DFT results

Crystal & Case & Method & Au–ligand Wiberg bond order (amine N donor) & Au–OH Wiberg bond index \\
\hline
aqueous [Au(C2H4NO2)(OH)]⁻ & linear, singlet, ligand bound by 1 amine N; ligand, in any protonation state: glycinate & ωB97M-V/SMD//B3LYP-D4 with no outer waters & 0.39 & 0.43 \\